Computed values

With r2SCAN+rVV10, we obtain for the Be_Mo defect in 2H-MoTe₂ (P6₃/mmc, #194) (remark: this charge state isn't settled) a dNN(Be–Te) at q = +2 of 2.49 angstrom, an off-center distance of the Be dopant, charge state +2 of 1.39 angstrom, a dNN(Be–Te) at q = +1 of 2.50 angstrom, an off-center distance of the Be dopant, charge state +1 of 1.35 angstrom, a dNN(Be–Te) at q = 0 of 2.55 angstrom and an off-center distance of the Be dopant, charge state 0 of 1.23 angstrom.